Calculated properties

| Formula | Symmetry | Method | Formation enthalpy [eV atom⁻¹] |
|---|---|---|---|
| KBaSb | P63/mmc | r²SCAN | -1.02 |